First-principles data

K2C2O4·H2O (space group C2/c) by derived from HSE06, and from the study of self-trapping (r²SCAN+rVV10, with the carrier's self-interaction removed), with any spin-orbit correction => computed E_g (incl. any SOC shift) − STH level depth 2.08 eV
Ba6Ge6O25Zn6 (space group P1) by derived from HSE06, and from the study of self-trapping (r²SCAN, with the carrier's self-interaction removed), with any spin-orbit correction => computed E_g (incl. any SOC shift) − STH level depth 1.52 eV
KSi18C18H12Br (space group P312) by derived from HSE06, and from the study of self-trapping (r²SCAN+rVV10, with the carrier's self-interaction removed), with any spin-orbit correction => computed E_g (incl. any SOC shift) − STH level depth 3.96 eV
Cl6Na3Sc (space group R-3) by derived from HSE06, and from the study of self-trapping (r²SCAN+rVV10, with the carrier's self-interaction removed), with any spin-orbit correction => computed E_g (incl. any SOC shift) − STH level depth 2.61 eV
AgF8InZr (space group Cc) by derived from HSE06, and from the study of self-trapping (r²SCAN, with the carrier's self-interaction removed), with any spin-orbit correction => computed E_g (incl. any SOC shift) − STH level depth 1.69 eV
CdF6H4N2Zn3 (space group Pmn21) by derived from HSE06, and from the study of self-trapping (r²SCAN, with the carrier's self-interaction removed), with any spin-orbit correction => computed E_g (incl. any SOC shift) − STH level depth 2.18 eV
CuKLiO4P (space group P32) by derived from HSE06, and from the study of self-trapping (r²SCAN, with the carrier's self-interaction removed), with any spin-orbit correction => computed E_g (incl. any SOC shift) − STH level depth 1.78 eV
α-copper(I) tetrachloroaluminate by derived from HSE06, and from the study of self-trapping (r²SCAN, with the carrier's self-interaction removed), with any spin-orbit correction => computed E_g (incl. any SOC shift) − STH level depth 3.74 eV
AgCsF12H8N2Zn4 (space group Pm) by derived from HSE06, and from the study of self-trapping (r²SCAN, with the carrier's self-interaction removed), with any spin-orbit correction => computed E_g (incl. any SOC shift) − STH level depth 0.96 eV
Al8F3Ga7H2K15NO28 (space group P1) by derived from HSE06, and from the study of self-trapping (r²SCAN, with the carrier's self-interaction removed), with any spin-orbit correction => computed E_g (incl. any SOC shift) − STH level depth 2.25 eV
O11P4Sn (space group C2/m) by derived from HSE06, and from the study of self-trapping (r²SCAN+rVV10, with the carrier's self-interaction removed), with any spin-orbit correction => computed E_g (incl. any SOC shift) − STH level depth 2.86 eV
F6InTlZn (space group Pnma) by derived from HSE06, and from the study of self-trapping (r²SCAN, with the carrier's self-interaction removed), with any spin-orbit correction => computed E_g (incl. any SOC shift) − STH level depth 2.69 eV
K2O3Se2Ti2 (space group C2/m) by derived from HSE06, and from the study of self-trapping (r²SCAN, with the carrier's self-interaction removed), with any spin-orbit correction => computed E_g (incl. any SOC shift) − STH level depth 1.45 eV
Ge4K8O17Zn4 (space group P21) by derived from HSE06, and from the study of self-trapping (r²SCAN, with the carrier's self-interaction removed), with any spin-orbit correction => computed E_g (incl. any SOC shift) − STH level depth 1.65 eV
Ba2F7HMo2O5 (space group P-1) by derived from HSE06, and from the study of self-trapping (r²SCAN, with the carrier's self-interaction removed), with any spin-orbit correction => computed E_g (incl. any SOC shift) − STH level depth 1.51 eV
Al3Cs6F14H4K3 (space group Immm) by derived from HSE06, and from the study of self-trapping (r²SCAN, with the carrier's self-interaction removed), with any spin-orbit correction => computed E_g (incl. any SOC shift) − STH level depth 2.34 eV
Al2Ba6Ga10O25 (space group C2) by derived from HSE06, and from the study of self-trapping (r²SCAN, with the carrier's self-interaction removed), with any spin-orbit correction => computed E_g (incl. any SOC shift) − STH level depth 2.07 eV
Cs2H2SSe (space group Pm) by derived from HSE06, and from the study of self-trapping (r²SCAN+rVV10, with the carrier's self-interaction removed), with any spin-orbit correction => computed E_g (incl. any SOC shift) − STH level depth 1.49 eV
Ce7Na12O21 (space group P1) by derived from HSE06, and from the study of self-trapping (r²SCAN, with the carrier's self-interaction removed), with any spin-orbit correction => computed E_g (incl. any SOC shift) − STH level depth 1.33 eV
potassium metaarsenate (space group P-1) by derived from HSE06, and from the study of self-trapping (r²SCAN, with the carrier's self-interaction removed), with any spin-orbit correction => computed E_g (incl. any SOC shift) − STH level depth 2.68 eV
O11S4 (space group P21) by derived from HSE06, and from the study of self-trapping (r²SCAN+rVV10, with the carrier's self-interaction removed), with any spin-orbit correction => computed E_g (incl. any SOC shift) − STH level depth 1.91 eV
F6In2NaRb (space group Pc) by derived from HSE06, and from the study of self-trapping (r²SCAN+rVV10, with the carrier's self-interaction removed), with any spin-orbit correction => computed E_g (incl. any SOC shift) − STH level depth 1.37 eV
GeSiO4 (space group P3121) by derived from HSE06, and from the study of self-trapping (r²SCAN+rVV10, with the carrier's self-interaction removed), with any spin-orbit correction => computed E_g (incl. any SOC shift) − STH level depth 4.50 eV
C5H6O2N2 (space group Ibam) by derived from HSE06, and from the study of self-trapping (r²SCAN+rVV10, with the carrier's self-interaction removed), with any spin-orbit correction => computed E_g (incl. any SOC shift) − STH level depth 3.79 eV
Zn4O(SeO4)3 (space group F-43c) by derived from HSE06, and from the study of self-trapping (r²SCAN, with the carrier's self-interaction removed), with any spin-orbit correction => computed E_g (incl. any SOC shift) − STH level depth 2.65 eV
K11CuSi12O12N12 (space group P1) by derived from HSE06, and from the study of self-trapping (r²SCAN+rVV10, with the carrier's self-interaction removed), with any spin-orbit correction => computed E_g (incl. any SOC shift) − STH level depth 2.36 eV
Ba5BiMo4O8F21 (space group P1) by derived from HSE06, and from the study of self-trapping (r²SCAN, with the carrier's self-interaction removed), with any spin-orbit correction => computed E_g (incl. any SOC shift) − STH level depth 2.04 eV
F3H2NZn2 (space group Pmn21) by derived from HSE06, and from the study of self-trapping (r²SCAN, with the carrier's self-interaction removed), with any spin-orbit correction => computed E_g (incl. any SOC shift) − STH level depth 2.85 eV
Na8Li2H(CH3)(CN2)4 (space group P-1) by derived from HSE06, and from the study of self-trapping (r²SCAN+rVV10, with the carrier's self-interaction removed), with any spin-orbit correction => computed E_g (incl. any SOC shift) − STH level depth 1.55 eV
C-type dysprosia by derived from HSE06, and from the study of self-trapping (r²SCAN, with the carrier's self-interaction removed), with any spin-orbit correction (remark: 4f levels left out) => computed E_g (incl. any SOC shift) − STH level depth 4.01 eV
LiSc12(NH)(NH2)5F30 (space group P1) by derived from HSE06, and from the study of self-trapping (r²SCAN, with the carrier's self-interaction removed), with any spin-orbit correction => computed E_g (incl. any SOC shift) − STH level depth 2.01 eV
K4OS3Zn2 (space group Cm) by derived from HSE06, and from the study of self-trapping (r²SCAN, with the carrier's self-interaction removed), with any spin-orbit correction => computed E_g (incl. any SOC shift) − STH level depth 2.04 eV